Calculated properties

We ran r2SCAN meta-GGA on the tin-zirconium pair (Sn_Hf–Zr_Hf) in monoclinic HfO2 (No. 14) (charge -2, atom: Sn with 7 O at 2.14 to 2.60 Å, part of the defect) and found that its ground-state q_Bader(Sn) is 1.54 e. We ran r²SCAN + harmonic transition-state theory on a Ge dangling bond bonded to two Si atoms and one Ge atom near the interface between SiO2 and fully relaxed Si0.5Ge0.5(001) (0.9 Å into the Si0.5Ge0.5 from interface 1, total charge 0, reaction: Ge-H → bare Ge + H in a nearby bond) (remark: one path at one site in one model; only H's modes are counted, with one too many at the saddle; no tunnelling; the same calculation in HSE06 missed its lab check) and found that its ratio of forward rate constants for H and D, kf(H)/kf(D), at 125 °C is 1.2 and its ratio of forward rate constants for H and D, kf(H)/kf(D), at 400 °C is 1.1. We ran r2SCAN meta-GGA on a fluorine interstitial defect (F_i) in Au (No. 225) (F at its preferred site, with 4 Au in its coordination shell) and found that its F LVM energy (lowest of 3 modes, fixed host) is 34 meV, its second-lowest of the three local vibrational mode energies of F (host atoms fixed) is 34 meV and its highest F vibrational frequency ħω in the rigid-lattice approximation is 34 meV. When an O atom (bonded to 3 Ga at 1.86 to 1.95 Å; 2.5 Å from the defect's centre; 6.0 Å into the β-Ga2O3 from the other interface) at an O vacancy (charge 0; 6.0 Å into the β-Ga2O3 from the interface) in a stack of β-phase Ga2O3(-201) with an amorphous Al2O3 overlayer is calculated with HSE06 ΔSCF (remark: atoms' shifts narrowly missed their lab check; one small model of the interface; the glass has partly ordered), the total O 1s core-level shift referenced to the mean line of defect-free β-Ga2O3 is 0.10 eV. When fluorinated rutile GeO2(110) (5.6 terminal F/nm², 5.6 bridging F/nm²) after replacement of 0.9 O/nm² with 2 F each (A = 1.07 nm² per surface cell) is calculated with r²SCAN+rVV10 (remark: a rebuilt layer, which a real surface needn't reach; sensitive to the slab's thickness), the number of back bonds broken in the simulation cell is 3. When a B atom (bonded to 3 C, and to N of the surface) of intact adsorbed BMe3 on pristine TiN (100) facet (at a coverage of 0.86/nm²) is calculated with RPBE ΔSCF on r²SCAN+rVV10 geometries (remark: not checked against measurements; the hole is probably overscreened in this small cell), the core-level B 1s binding-energy shift (relative to B bonded to 3 C in gaseous BMe3, after adding the adsorbate-free surface's work function) is -3.19 eV. When the gallium-nitrogen pair (Ga_Sn–N_O) in rutile SnO2 (No. 136) (charge +4, C1 symmetry, local vibrational mode: the 4th highest of 4 found about its light atoms, in a phonon gap) is calculated with r2SCAN meta-GGA (remark: its lab check passed, but had no case like this), the ν_harm is 430 cm^-1, the localised-mode wavenumber in the harmonic approximation for ¹⁵N rather than ¹⁴N on the defect's N site is 427 cm^-1 and the ω_harm (¹⁶O→¹⁸O, one O at 1.27 Å from defect N) is 425 cm^-1. When the band of the bend of OH bonded to Si (mixed with the Si-O stretch of OH bonded to Si; 3 modes per cell) at the reacting site after the step O-H* + MoCl5 → O-MoCl4* + HCl on α-cristobalite SiO2(101) with 4.9 single silanols per nm² (1.6 nm² cell) is calculated with r²SCAN+rVV10 (remark: the product may have lower forms), the contribution of the assigned motion to the band is 57 %. When AlH(CH3)2 adsorbed on Al-terminated θ-CuAl2(001) precovered with 1.1 iPr-amd per nm² (1.83 nm² cell, iPr-amd: N,N'-diisopropylacetamidinate) is calculated with RPBE//rev-vdW-DF2 (remark: the same calculation in rev-vdW-DF2 missed its lab check on clean surfaces; the clean surface's cell may differ in width), the ΔΔE_ads vs. clean surface (positive = weaker binding) is 0.43 eV. When the insertion reaction Nb(CH3)3Cl2 + SiCl2 → Nb(SiCl2CH3)(CH3)2Cl2 in the gas phase is calculated with ωB97M-V//ωB97X-D3(BJ) (remark: this method missed its lab check on transition metals' reaction enthalpies), the 298 K reaction enthalpy is -169.1 kJ/mol, the reaction Gibbs energy ΔrG at 100 °C and 1 bar is -106.7 kJ/mol, the reaction Gibbs energy ΔrG at 200 °C and 1 bar is -89.6 kJ/mol, the reaction Gibbs energy ΔrG at 300 °C and 1 bar is -72.7 kJ/mol and the reaction Gibbs energy ΔrG at 400 °C and 1 bar is -55.9 kJ/mol. We ran r²SCAN with semicore states on an O atom (bonded to 2 In and 2 Ga at 1.85 to 2.29 Å) in amorphous oxide of In and Ga in the atomic ratio 2:1 (quenched, defect-free, sample ID 8) (remark: such values missed their lab check; a learned potential made the glass) and found that its ¹⁷O quadrupolar coupling constant C_Q is -2.39 MHz. We ran r2SCAN meta-GGA on the silicon-fluorine pair (Si_Ga–F_i) in wurtzite GaN (charge 0, Cs symmetry, local vibrational mode: the 5th highest of 10 found about its light atoms, mostly of atoms other than the defect's Si and F) (remark: further local modes may be missing; may lie within the host's longitudinal optical band) and found that its ν_harm is 761 cm^-1 and its harmonic frequency with the defect's ²⁸Si replaced by ³⁰Si is 759 cm^-1.